Within hybrid DFT (HSE06), a slab model of the (11-20) surface of Bi (about 9 Å thick, with In for the outermost Bi) (remark: doubtful: this k-mesh is coarse for a metal) is found to have a work function of 4.0 eV.
Within DFT (PBEsol), B20 RuSi(001) (9.5 Å film) is found to have a work function of 4.7 eV.
Within DFT (r2SCAN), ordered W0.5Mo0.5(010) [Cmme] (8.9 Å film) is found to have a work function of 4.8 eV.
Si3CGe2(11-20) [P3m1] (9.1 Å film) was studied in DFT (PBE), where its work function equals 4.5 eV.